Crystal	Space group	Theory	λe-ph
Ba2AlGeSi2	P-6m2	linear response in PBEsol	0.85
LiHg2	P6/mmm	linear response in PBEsol	1.72
SrTl2	P6_3/mmc	linear response in PBEsol	0.30
InPb	I4_1/amd	linear response in PBEsol	1.16
CuAl2-type CuIn2	I4/mcm	linear response in r2SCAN	0.54
D022 TiAl3	I4/mmm	linear response in PBEsol	0.16
Zr3Ru3As2P	P-62m	linear response in PBEsol	1.00
LiZnGa	P-6m2	linear response in PBEsol	0.52
Th2PoTe	P4/mmm	linear response in PBEsol	0.10
Mg3GaN	Pm-3m	linear response in PBEsol	0.34
Ba3Pd2	R-3m	linear response in PBEsol	0.14
La3Lu	I4/mmm	linear response in PBEsol	1.33
LuScAl2	Fm-3m	linear response in PBEsol	0.23
SrIrSi	P2_13	linear response in PBEsol	2.13
La5ThIn2	P4/mmm	linear response in PBEsol	1.36
TlInBi	P6_3/mmc	linear response in PBEsol	1.08
Zr2CuSb3	P-4m2	linear response in PBEsol	0.45
AcTc2Ru2Ge2	Cmmm	linear response in PBEsol	0.18
NbRu2Be	Fm-3m	linear response in PBEsol	0.39
ThTe	P-6m2	linear response in PBEsol	0.28
CuHg4	Im-3m	linear response in PBEsol	0.96
GeP3	R-3m	linear response in PBEsol	0.40
La6PbBi	Fm-3m	linear response in PBEsol	0.99
HfMoB2	Amm2	linear response in PBEsol	0.13
LaCuGa3	I4mm	linear response in PBEsol	0.36
TaMoN	P4/nmm	linear response in PBEsol	0.38
La2SI	R-3m	linear response in PBEsol	0.52
antiperovskite Sc3SnC	-	linear response in PBEsol	0.17
NaRa	Pm-3m	linear response in PBEsol	0.29
Sc2ZrC2	R-3m	linear response in PBEsol	0.18
PdPt4Cd4	I4/mmm	linear response in PBEsol	0.17
KIr2As2	I4/mmm	linear response in PBEsol	0.32